We ran DFT-PBEsol on the (100) surface of Co2Pt (C2/m) (7.7 Å film) and found that its E_vac − E_F is 4.81 eV.
When tetragonal Fr2RbNbTe4 (I-42m) is calculated with vdW-DF-cx, the conduction-band effective mass is 0.81 mₑ.